Calculated properties

compound, case, functional, remark, ¹⁷O NMR quadrupolar coupling parameter C_Q [MHz], asymmetry parameter of the nuclear quadrupole interaction
non-crystalline InGaZnO4 formed by cooling at 3 kelvin per picosecond, "O atom (bonded to 2 Ga and 1 Zn at 1.81 to 1.93 Å), defect-free, quenched sample 3", r²SCAN, such values missed their lab check; a learned potential made the glass, 5.24, 0.48